First-principles data

Within DFT-r2SCAN, TaWS2Te2 in P3m1 (remark: doubtful: it includes the strain energy of another functional's geometry) is found to have a ΔHf of -0.57 eV/atom.
Sn3Si in Pmma was studied in SevenNet-l3i5 (machine-learned potential), where its ΔHf equals 0.12 eV/atom.
Within DFT-PBEsol, Mg6Cu2AuBi3 in Immm is found to have a ΔHf of -0.09 eV/atom.
Hf2CN4 in P-3m1 was studied in WC (remark: doubtful: it includes the strain energy of another functional's geometry), where its ΔHf equals -1.24 eV/atom.
Within DFT-HSE06, ZrVW4 in F-43m (remark: doubtful: it includes the strain energy of another functional's geometry) is found to have a ΔHf of 0.18 eV/atom.
MgCd4Se2Te3 in R3m was studied in PET-OMat-S (machine-learned potential), where its ΔHf equals -0.60 eV/atom.
CaPS2Br in C2/m was studied in PBEsol+D3(BJ) (remark: doubtful: it includes the strain energy of another functional's geometry), where its ΔHf equals -1.16 eV/atom.
Sn4AsI3Br2 in C2/m was studied in DFT-PBEsol, where its ΔHf equals -0.58 eV/atom.